Calculated properties

compound; system; theory; energy relative to the P2/c structure [meV/atom]
M'-yttrium tantalate; starting from a monoclinic Pc cell; MACE-MPA-0 (machine-learned potential); 0.00